ordered As2Se0.5S2.5 (Cm) | PBE+D3(BJ) | highest phonon frequency at q = 0 for the cell used in the calculation 338.4 cm^-1 | formation energy referenced to the C2/m phases of As2Se3 and As2S3 -0.224 meV per atom
cubic sodium tungstate | DFT (PBEsol) | highest phonon frequency at q = 0 for the cell used in the calculation 923.5 cm^-1
half-Heusler LiZnAs (F-43m) | PBEsol+D3 | highest phonon frequency at q = 0 for the cell used in the calculation 400.4 cm^-1
ordered CsBr0.5Cl0.5 (P4/mmm) | DFT (PBEsol) | highest phonon frequency at q = 0 for the cell used in the calculation 99.28 cm^-1 | formation energy referenced to the Pm-3m phases of CsBr and CsCl 7.741 meV per atom
tantalum tetratelluride (TaTe4) (P4/mcc) | PET-OMat-S (machine-learned potential) | highest phonon frequency at q = 0 for the cell used in the calculation 176.6 cm^-1
ordered AlAs0.5P0.5 (P-4m2) | DFT-LDA | highest phonon frequency at q = 0 for the cell used in the calculation 420.1 cm^-1 | formation energy referenced to the F-43m phases of AlP and AlAs 6.304 meV per atom
rock-salt sodium fluoride | DFT (PBE) | highest phonon frequency at q = 0 for the cell used in the calculation 274.5 cm^-1
ordered Sc0.75Al0.25N (Pm-3m) | r2SCAN meta-GGA | highest phonon frequency at q = 0 for the cell used in the calculation 579.5 cm^-1 | formation energy referenced to the Fm-3m phases of ScN and AlN 146.0 meV per atom